First-principles data

formula & space group & system & theory & remark & result \\
\hline
amorphous In-Ga-Zn-O (In:Ga:Zn = 2:1:2) & - & O atom (neighbours Zn at 1.95 Å (which has 4 O), Ga at 2.07 Å (5 O), In at 2.21 Å (6 O), In at 2.29 Å (6 O); 3.53 Å from the defect) at an O vacancy holding one H (charge +1; as H on metal; the missing O was bonded to 2 Ga and 1 Zn; nearest metals Ga at 1.7 Å, Zn at 2.1 Å, Ga at 2.8 Å, Zn at 2.9 Å and In at 3.4 Å) & r²SCAN & such values missed their lab check; a learned potential made the glass; includes a lasting rearrangement of the glass & C_Q (e²qQ/h) of ¹⁷O -2.13 MHz; quadrupole asymmetry parameter η 0.48 \\
amorphous Ga-Zn oxide (Ga:Zn = 1:1) & - & O atom (bonded to 2 Ga and 2 Zn; to 2 Ga and 1 Zn without the defect; 3.77 Å from the defect) at interstitial H (charge +1; as a hydroxyl; nearest metals Ga at 2.4 Å, Ga at 2.5 Å, Ga at 2.6 Å, Zn at 2.9 Å and Zn at 3.1 Å) & r²SCAN & not checked against measurements; a learned potential made the glass; includes a lasting rearrangement of the glass; without the cell's charged background, about 0.2 eV higher per unit of positive charge; with the core hole its sign may differ & initial-state O 1s binding energy relative to the average for oxygen in the defect-free film 0.27 eV; change in the atom's initial-state O 1s binding energy on introducing the defect 0.06 eV \\
Ru diffusion along the coincidence interface of Rh(111) with Ta-terminated WC-type TaN(0001) & - & 16:13 supercell match, relative rotation 13.9°, with the strain (1.5% and 1.5%) applied to TaN & RPBE & the same calculation in r2SCAN missed its lab check; an idealized interface & Ru_Rh–V_Rh pair migration barrier along [$\bar{1}$01] 1.51 eV; Ru_Rh–V_Rh pair migration barrier along [1$\bar{2}$1] 1.51 eV \\
the reaction chd* → cyclo[CH2CHCHCHCHCH]* + H* on Mo(110) precovered with 1.1 PhMe per nm² & - & 1.75 nm² cell, chd: 1,3-cyclohexadiene & harmonic transition-state theory on optB88-vdW//rev-vdW-DF2 & the same calculation in rev-vdW-DF2 missed its lab check on clean surfaces' barriers; any barrier to entering the layer is left out; may be too fast, as any rise to the separated fragments isn't counted & log₁₀ of the reaction probability per gas-surface collision at 300 °C, without blocking by the layer 0.0 \\
amorphous SiO2 with 4.1 OH per nm² & - & C atom (in a molecule with no bond to the surface; bonded to 2 H, N and C) of intact adsorbed HNEtMe, coverage 0.69 per nm² & PBEsol ΔSCF on r²SCAN+rVV10 geometries & not checked against measurements; one small patch, and a learned potential made the glass; the surface is metastable, as it has a lower form; at best metastable, as a reacted form is lower & core-level C 1s binding-energy shift (relative to C bonded to 2 H, N and C in gaseous HNEtMe) 0.05 eV \\
(100) silicon with a 2×1 dimer reconstruction and every dimer atom singly H-terminated & - & etch step (*Si)2(*SiH)Si• + SF6(g) → (*Si)2(*SiH)SiF + SF5(g) (the dangling bond taking F from SF6), 1.18 nm² surface cell & r²SCAN+rVV10 & - & Si-F distance at the transition state (a bond that the reaction forms) 2.33 Å; fluorine–sulfur separation in the transition state for the bond that breaks 1.75 Å; lower limit of the transition-state imaginary vibrational frequency 449 cm^-1 \\
pristine Cu(100) & - & surface Cu atom (bonded to 8 Cu, and to Si of the adsorbate; level with the adsorbate-free surface's top heavy atom) beside reacted trisilylamine (split into H8NSi3 (on Cu) and H (on Cu)), coverage = 0.99/nm2 & r²SCAN on r²SCAN+rVV10 geometries & other products may be lower & net Bader charge of the copper atom in the ground state -0.03 e; Bader charge of Cu with the core hole (hole charge included) 0.45 e \\
monoclinic ZrO$_{2}$ & P2$_{1}$/c & Si$_{Zr}$-Ti$_{Zr}$ associate, charge -1, spin 1/2, about C1 symmetry, nucleus: Si with 4 O at 1.64 to 1.71 Å and 1 Ti at 2.84 Å, part of the defect, 2.84 Å from the atom with the most spin & HSE06 & - & Voronoi spin population of the atom 0.001 electrons; site-projected net spin of s character (PAW sphere) 0.001 electrons \\